| Crystal | Case | Functional | Remark | Reaction Gibbs energy Δ_rG at 25 °C [kJ mol⁻¹] |
|---|---|---|---|---|
| transformation of HF plus GeCl(OH)3 into HCl plus GeF(OH)3 under aqueous conditions | undissociated species, c = 1 mol/L, pure H2O as implicit solvent only | ωB97M-V/C-PCM//B3LYP-D4 | checked against only a few measurements | 2.9 |